LAK on r²SCAN geometries run on Pb-doped Si₃Ge (P-4m2, 6.25% of Ge sites substituted, 7.5×10²⁰ cm⁻³), ordered alloy, periodic array of neutral dopants, at the undoped r2SCAN lattice, no spin-orbit coupling (remark: the same calculation in HSE06 missed its lab check) finished: calculated bandgap shift upon doping, measured between the host-like band edges = -0.110 eV
r²SCAN run on hafnon (HfO₄Si), Si_Hf-Si_Hf pair, in its lowest form at each charge (remark: not checked against measurements) finished: charge-state transition level (2-/0) referenced to the VBM = 3.27 eV, dε(0/-2)/dP, referenced to the VBM = 70 meV/GPa, pressure coefficient of the (0/-2) transition level relative to the conduction band, as depth below the CBM = -45 meV/GPa
r²SCAN + harmonic transition-state theory run on NbN (space group P-6m2), O migration by the interstitial mechanism, in the fastest direction, along [001] (remark: not checked against measurements; a lower path may have been missed; most of the impurity would be trapped at vacancies, so a measured diffusivity would be lower) finished: log10 of the diffusion coefficient in m²/s at 100 °C = -52.1, log10 of the diffusion coefficient in m²/s at 400 °C = -31.5, log10 of the diffusion coefficient in m²/s at 800 °C = -22.0, apparent activation energy of the diffusion coefficient at 400 °C = 3.42 eV, log₁₀[D₀/(m² s⁻¹)] at 400 °C = -5.9
PBEsol on HSE06 geometries run on hexagonal GeO₂, Hᵢ-Al_Ge pair, charge +1, spin 1/2, about C1 symmetry, nucleus: O with 1 Al at 1.70 Å and 1 Ge at 1.73 Å, 2.7 Å from the atom with the most spin (remark: HSE06, which gave the structure, may spread the hole too far) finished: ¹⁷O Fermi contact term = -9.27 MHz, ¹⁷O anisotropic hfi parameter (A∥ − a)/2 = -27.4 MHz, electric quadrupole interaction constant eQV_zz/h of O-17 = -4.63 MHz, spin-up minus spin-down electron count in the atom's Voronoi cell = 0.181 electrons
LAK on r²SCAN geometries run on amorphous ternary oxide containing indium and gallium in a mole ratio of 3 to 1, O atom (bonded to 3 In; 2.67 Å from the defect) at interstitial H (charge +1; as a hydroxyl; nearest metals In at 2.6 Å, Ga at 2.6 Å, Ga at 2.7 Å, In at 2.9 Å and In at 2.9 Å) (remark: such values missed their lab check; a learned potential made the glass) finished: ¹⁷O NMR quadrupolar coupling parameter C_Q = 1.51 MHz
HSE06-D3(BJ)//r²SCAN+rVV10 with a ωB97M-V cluster correction run on H-terminated Si₀.₅Ge₀.₅(100)-(2×1) with one H per dimer atom, etch step (*Ge)(*Si)SiH2 → the surface without it + SiH2(g) (SiH2 leaving; once the site has reacted with 1 H2), at the Si that starts bonded to H at 1.49, H at 1.49, Si at 2.35 and Ge at 2.39 Å, whose 2.39 Å bond breaks, whose 2.35 Å bond breaks, 1.22 nm² cell (remark: r2SCAN+rVV10 missed its lab check on barriers; no saddle was found; one random arrangement of the alloy) finished: E_a = 4.80 eV
r²SCAN+rVV10//rev-vdW-DF2 run on SiH₃SiHSiH₃ adsorbed on a Co/Si-terminated CoSi(100) slab already carrying 1.3 iPr-amd per nm², 1.56 nm² cell, iPr-amd: N,N'-diisopropylacetamidinate (remark: the same calculation in rev-vdW-DF2 missed its lab check on clean surfaces; the slab's lower magnetic state isn't used; the clean surface's cell may differ in width) finished: E_ads − E_ads(clean surface), positive if weaker = 0.92 eV
ωB97M-V/SMD//B3LYP-D4 run on the aqueous cleavage of the Si-Ge bond of Si(GeH3)(SiH3)(OH)-GeH3 (a cluster model of SiGe) by HF2⁻, 3 further explicit waters, etchant at 1 mol/L, associative path (remark: this method missed its lab check; no saddle was found, so a constrained structure stands in for it) finished: second-step (Si–Ge bond scission) transition-state electronic energy relative to the reactants at infinite separation = -8.8 kJ/mol
r²SCAN+rVV10 on r²SCAN geometries run on initially bare cubic TaN(100), then modified (N replaced by 3 Cl: 1.3 per nm²), recoil ejection of Cl from the surface, kick along the outward normal to the Cl atom, which has 1 Cl-Ta bond to the surface and is outermost, 0.77 nm² cell at 0 K (remark: not checked against measurements; r2SCAN probably overstates the slab's magnetism) finished: energy to remove a neutral Cl atom to infinity without relaxation = 4.72 eV
RPBE + harmonic transition-state theory on rescaled r²SCAN geometries and vibrations run on Si₂Ti (space group Cmcm), interstitial nitrogen diffusion, in the fastest direction, along [001] (remark: not checked against measurements; an unconverged hop may be higher) finished: log10 of the diffusion coefficient in m²/s at 100 °C = -19.5, log10 of the diffusion coefficient in m²/s at 400 °C = -13.4, log10 of the diffusion coefficient in m²/s at 800 °C = -10.6, apparent activation energy of the diffusion coefficient at 400 °C = 1.01 eV, log₁₀[D₀/(m² s⁻¹)] at 400 °C = -5.8
BEEF-vdW on rescaled rev-vdW-DF2 geometries run on layer of atomic H on the Al-terminated γ-TiAl(110) surface, indices of the four-atom cell, 10.2 H atoms/nm² (remark: the same calculation in rev-vdW-DF2 missed its lab check on pure metals) finished: mean adsorption energy per H atom relative to gaseous ½ H₂, negative if exothermic = -0.26 eV
HSE06 on r²SCAN geometries run on amorphous In-Ga-Zn oxide (In:Ga:Zn = 2:1:3), O atom (bonded to 3 In; to 3 In and 1 Zn without the defect; 3.37 Å from the defect) at an O vacancy with one H 3.6 Å away (charge -1; as H on metal; the missing O was bonded to 1 In, 2 Ga and 1 Zn; the metals nearest to the vacant site are Ga at 1.3 Å, In at 1.7 Å, Zn at 2.7 Å, Ga at 3.1 Å and Zn at 3.3 Å) (remark: such values missed their lab check; a learned potential made the glass; metals trap two of the electrons, and in HSE06 such forms are almost never as stable as charge +1) finished: ¹⁷O NMR quadrupolar coupling parameter C_Q = 3.55 MHz
r²SCAN-D4/SMD//B3LYP-D4 with 12 explicit outer waters run on H⁺ release from aqueous [Fe(C₃H₃O₄)(H₂O)₅]⁺ with elimination of H₂O to form dissolved [Fe(C₃H₂O₄)(H₂O)₄], ligand, in any protonation state: malonate (remark: the same calculation in ωB97M-V/SMD missed its lab check; the method's mean absolute error on like measurements is 2.6 log units) finished: −log K_a at 25 °C = -0.5
PBEsol on HSE06 geometries run on h-BN, Mg_B-B_N pair, at the measured lattice, charge +2, spin 1/2, about Cs symmetry, nucleus: B with 3 N at 1.43 to 1.54 Å, 2.45 Å from the atom with the most spin finished: isotropic component of the boron-11 hyperfine interaction = 8.11 MHz, ¹¹B anisotropic hyperfine constant b (A∥ = a + 2b) = -1.27 MHz, ¹¹B quadrupolar coupling constant C_Q = 3.28 MHz, spin-up minus spin-down electron count in the atom's Voronoi cell = 0.039 electrons
HSE06 run on intralayer Ru interstitial in free-standing monolayer 2H-MoS₂ (remark: the same atoms are lower as another defect; such sites, shapes and spins missed their lab check) finished: total magnetic moment (spin only) in charge state +1 = 3 μ_B, separation between the Ru atom and its closest neighbour, S, for q = +1 = 2.20 Å, Ru Bader charge, charge state +1 = 0.26 e, total magnetic moment (spin only) in charge state 0 = 2 μ_B, separation between the Ru atom and its closest neighbour, S, for q = 0 = 2.20 Å, Ru Bader charge, charge state 0 = 0.28 e
RPBE//rev-vdW-DF2 run on H* on EtCp-precovered Mo(110) (2.3 EtCp/nm²), 1.75 nm² cell (remark: the same calculation in rev-vdW-DF2 missed its lab check on clean surfaces) finished: reaction energy of formation from gaseous H₂ = -0.39 eV
DD-r²SCAN run on zircon (O₄SiZr), V_O-F_O pair, in the lowest form on its migration path (remark: a rival form or path lies close; not checked against measurements) finished: defect relaxation volume in charge state +1 at E_F = E_VBM = -2.6 Å3, relaxation volume ΔV_rel of the +1 charge state, Fermi energy at the conduction band edge = 1.7 Å3
PBEsol run on Pca2₁ ZrO₂ with 6.25% Mg on cation sites, compensated by vacancies on 3.12% of O sites, clamped to the polar phase's (111) plane at +2% biaxial strain, in its own lowest orientation, one quasi-random Zr30Mg2O62 cell (remark: not checked against measurements; the best-oriented polar phase is strongly distorted) finished: energy relative to the monoclinic film = -12.5 meV per formula unit
LAK on r²SCAN geometries run on amorphous ternary oxide containing indium and gallium in a mole ratio of 1 to 1, O atom (bonded to 3 In; 3.07 Å from the defect) at an O vacancy with one H 3.3 Å away (charge -1; as H on metal; the missing O was bonded to 1 In and 2 Ga; the metals nearest to the vacant site are In at 1.5 Å, Ga at 1.7 Å, Ga at 2.7 Å, Ga at 3.5 Å and In at 3.7 Å) (remark: such values missed their lab check; a learned potential made the glass; metals trap two of the electrons, and in HSE06 such forms are almost never as stable as charge +1) finished: ¹⁷O NMR quadrupolar coupling parameter C_Q = 4.70 MHz
PBEsol on HSE06 geometries run on cubic AsGa, Si_Ga-N_As pair, charge 0, spin 1/2, about Cs symmetry, nucleus: Si with 1 N at 1.83 Å and 3 As at 2.45 to 2.46 Å, part of the defect and with the most spin (remark: this charge is never the stable one; probably depends on the cell's size) finished: spin-up minus spin-down electron count in the atom's Voronoi cell = 0.075 electrons
ωB97M-V//ωB97X-D3(BJ) run on gas-phase reaction MoH2Cp2 + Si(NH2)(OSiH3)3 → MoH(NH2)Cp2 + SiH(OSiH3)3, second reactant: a molecular model of an amino group on oxide; surface modeled: silicon oxynitride (remark: not checked against measurements; part of the path wasn't followed, so the barrier may be higher) finished: activation enthalpy at 298 K relative to the separated reactants on the singlet surface = 182.2 kJ/mol
ωB97M-V//ωB97X-D3(BJ) run on reaction intermediate for the protolytic cleavage RhClF₅ + HCl → RhCl₂F₄ + HF (gas phase), quartet, whose only reacting bonds are the old Rh-F and the new H-F, off the path (remark: not checked against measurements) finished: relative enthalpy at 298 K (vs. separated reactants) = -113.3 kJ/mol
RPBE//r²SCAN+rVV10 run on α-cristobalite SiO2(101) with 4.9 single silanols per nm², reaction O-Fe(iPr-amd)* + H2O + H2O → O-Fe(OH)* + HiPr-amd + H2O (co-reactant's ligand exchange; following O-H* + Fe(iPr-amd)2 → O-Fe(iPr-amd)* + HiPr-amd; the grafted Fe is bonded to one O and one OH of the surface; iPr-amd = N,N'-diisopropylacetamidinato), 1.63 nm² cell (remark: r2SCAN+rVV10 missed its lab check on barriers) finished: energy barrier measured from the adsorbed state = 0.24 eV, ΔE_TS with reactants at infinite separation as reference = -0.36 eV, barrier for the back reaction of the adsorbed products = 0.38 eV, max(E_j − E_i) over all states i and later states j of the reaction path, including the desorbed state = 0.48 eV
TASK on r²SCAN geometries run on wurtzite CdSe, space group P6₃mc (No. 186), doped with Ga at 2.78% of the Cd sites (4.9×10^20 cm^-3), periodic array of neutral dopants, at the undoped r2SCAN+rVV10 lattice, no spin-orbit coupling (remark: the same calculation in HSE06 missed its lab check; the mass is rough, as the band is strongly mixed) finished: electron optical mass = 0.380 m_e, Drude plasma frequency = 1.33 eV
DD-PBE0 on HSE06 geometries run on hexagonal GaN, Li_Ga-Ge_Ga pair, charge 0, spin 1/2, about Cs symmetry, nucleus: Ga with 4 N at 1.94 to 1.96 Å, 4.36 Å from the atom with the most spin, mean of 2 alike finished: e²qQ/h for ⁶⁹Ga = 2.90 MHz, spin-up minus spin-down electron count in the atom's Voronoi cell = 0.001 electrons
RPBE on r²SCAN+rVV10 geometries run on (0001)-oriented wurtzite-type ZnO between Re(0001) electrodes at zero bias, 8 cation planes thick, hcp Re strained to fit the film, single domain (remark: the same calculation in r2SCAN+rVV10 missed its lab check; an interface reacted; a band edge is near the Fermi level in r2SCAN+rVV10, so carriers may spill into the film; includes any change in the interface's bonding) finished: ferroelectric modulation of the electron barrier height (polarisation away from minus towards the electrode) = -0.77 eV
r²SCAN run on Ge vacancy near the SiO₂/strained Si₀.₅Ge₀.₅(001) interface (in-plane lattice parameter of Si), 9.1 Å into the Si0.5Ge0.5 from interface 2, at a site bonded to 2 Ge + 2 Si, Fermi level at the VBM of Si0.5Ge0.5, against Ge (remark: one site in one model; not converged with the cell's size; not checked against measurements) finished: E_form(q = -1) = 3.22 eV
DD-PBE0 on HSE06 geometries run on HfO₄Zr (space group Pc), Sr_Hf-La_Zr pair, polar orthorhombic phase, Hf and Zr in alternate (001) planes, charge 0, spin 1/2, about C1 symmetry, nucleus: Sr with 8 O at 2.31 to 3.11 Å, part of the defect, 5.73 Å from the atom with the most spin (remark: the defect's images may have set the spin's place; the isotropic part lacks core polarization) finished: ⁸⁷Sr Fermi contact constant a = 0.03 MHz, ⁸⁷Sr anisotropic hyperfine coupling b (A∥ = a + 2b) = -0.03 MHz
transition-state theory on PBEsol with r²SCAN+rVV10's prefactor run on single Rh adatom at a close-packed step on vicinal Au(100) (remark: the same calculation in r2SCAN+rVV10 missed its lab check on barriers; a lower route may have been missed; the adatom is metastable, as it's lower once it enters or rearranges the surface; functionals disagree on its spin) finished: hopping rate per path along the step edge, at its foot, at 25 °C = 2.6 s⁻¹, hopping rate per path along the step edge, at its foot, at 100 °C = 720 s⁻¹, hopping rate per path along the step edge, at its foot, at 250 °C = 440000 s⁻¹, hopping rate per path along the step edge, at its foot, at 400 °C = 1.6e+07 s⁻¹
PBEsol on r²SCAN geometries run on orthorhombic Hf0.5Zr0.5O2 between TiN(111) electrodes with 5.6 more O per nm², N on O's site (1.3 Å outside the electrode's outer plane that the polarization points away from; nearest its centre are N at 0.0 Å, Ti at 2.1 Å and Ti at 2.1 Å) in a stack (remark: atoms' shifts narrowly missed their lab check; one small model of the interface; the oxide has a head-to-head domain wall) finished: defect-induced initial-state O 1s CLS of a single atom at 3.1 Å from the centre of the defect = -0.06 eV, defect-induced initial-state Zr 3d CLS of a single atom at 3.1 Å from the centre of the defect = 0.00 eV
rev-vdW-DF2 run on a bilayer of GaSe-type GaInS2 (S-Ga-In-S from the bottom) on SnSe2 in AbC CbbC stacking, sites lettered from the bottom, anions in capitals, strained to a common lattice (remark: not checked against measurements; sensitive to the choice of valence shells) finished: energy relative to AbC AccA stacking = 69.88 meV per unit cell, vertical distance between the nearest atomic planes of adjacent layers = 3.729 Å
r²SCAN run on low-density a-InGaZnO₄ (ρ = 5.24 g/cm³), O atom (bonded to 1 In, 1 Ga and 2 Zn; to 2 In, 1 Ga and 1 Zn without the defect; 3.13 Å from the defect) at an O vacancy (charge +2; the missing O was bonded to 1 In, 1 Ga and 1 Zn; nearest metals Zn at 1.8 Å, In at 2.3 Å, Ga at 2.5 Å, Ga at 3.5 Å and In at 4.0 Å) (remark: not checked against measurements; a learned potential made the glass; includes a lasting rearrangement of the glass; without the cell's charged background, about 0.2 eV higher per unit of positive charge; with the core hole its sign may differ) finished: initial-state O 1s core-level shift (CLS) from the mean O binding energy in the defect-free film = 0.12 eV, initial-state ΔBE(O 1s) vs. the same atom without the defect = -0.64 eV